First-principles data

formula & space group & theory & mean Bader basin volume (Li) [Å³] & mean Bader basin volume (Ba) [Å³] & mean Bader basin volume (P) [Å³] \\
\hline
LiBaP & P$\bar{6}$m2 & r2SCAN+rVV10 & 3.9 & 29.6 & 41.8 \\